DFT results

Formula	Space group	System	Method	Remark	Result
H2 adsorbed on Ru(0001) precovered with 1.3 chd per nm²	-	1.59 nm² cell, chd: 1,3-cyclohexadiene	RPBE//rev-vdW-DF2	the same calculation in rev-vdW-DF2 missed its lab check on clean surfaces; it may split as it lands; the search may have missed a lower arrangement of the layer; the clean surface's cell may differ in width	change in adsorbate binding energy from the clean surface (positive = weakened, negative = strengthened) 0.03 eV
Ga$_{2}$O$_{3}$ with an amorphous structure	-	O atom (bonded to 3 Ga; 3.80 Å from the defect) at an O vacancy holding one H (charge +1; as H on metal; the missing O was bonded to 3 Ga; nearest metals Ga at 1.7 Å, Ga at 2.5 Å, Ga at 2.6 Å, Ga at 3.6 Å and Ga at 3.6 Å)	HSE06 on r²SCAN geometries	such values missed their lab check; a learned potential made the glass; includes a lasting rearrangement of the glass	¹⁷O quadrupolar coupling constant C_Q 4.24 MHz
Ga$_{2}$PtLi	#225	-	DFT (r2SCAN)	not checked against measurements	A$_{FS}$ (sum of spin-up and spin-down) 27.8 Å⁻²; Fermi velocity averaged over the Fermi surface 12.0 ×10⁵ m/s; N(E$_{F}$) 0.215 states/(eV atom)
free-standing (0001) film of 12 cation layers cut from layered hexagonal (P63/mmc) AlN	-	indexed on a 3.3 × 3.3 × 4.1 Å cell, bare	r²SCAN+rVV10	not checked against measurements; the k-mesh can miss a band edge	ionization energy averaged over both surfaces 5.22 eV; χ (mean of both faces) 1.51 eV; theoretical energy gap (counting any surface states) 3.7 eV
wurtzite gallium(III) nitride	#186	Ta$_{i}$ defect	r²SCAN with HSE06 band edges	a lower state may be missing; a further charge may be stable	highest stable charge state 5 e; q$_{min}$ (lowest stable charge state) 0.00 e
gas-phase reaction Mg(tBu)2 → MgH(tBu) + Me2C=CH2	-	-	ωB97M-V//PBE0-D3(BJ)	not checked against measurements	molar enthalpy of reaction, Δ_rH_m, at 298 K 57.4 kJ/mol; reaction Gibbs energy, Δ$_{r}$G, at T = 298 K and p = 1 bar 8 kJ/mol; reaction Gibbs energy, Δ$_{r}$G, at T = 500 K and p = 1 bar -29 kJ/mol; reaction Gibbs energy, Δ$_{r}$G, at T = 700 K and p = 1 bar -65 kJ/mol
reaction BBr$_{3}$(g) + Si$_{2}$H$_{6}$(g) → BBr$_{2}$SiH$_{3}$(g) + SiH$_{3}$Br(g)	-	-	transition-state theory with Eckart tunneling on ωB97M-V//ωB97X-D3(BJ)	not checked against measurements	log10 of the per-collision reaction probability at 100 °C in the high-pressure limit -24.2; log10 of the per-collision reaction probability at 200 °C in the high-pressure limit -20.3; log10 of the per-collision reaction probability at 300 °C in the high-pressure limit -17.7; log10 of the per-collision reaction probability at 400 °C in the high-pressure limit -15.9
SiGe	F-43m	recoiling Si atom, bonded to 4 Ge, 144-atom cell at 0 K, kicked along [-1 1 0.2], 43° from pointing at a bonded neighbour, on a line that passes 0.5 Å from the Si atom 3.9 Å ahead, one trajectory after a recoil of 11.9 eV	r²SCAN molecular dynamics	-	number of surviving Ge vacancies 0.00; number of surviving Si vacancies 1; residual misplaced atom count (interstitial, shifted or anti-site) 1; number of replacement atoms (excluding antisites) 0.00; distance between the initial and final positions of the primary knock-on atom (PKA) 4.7 angstrom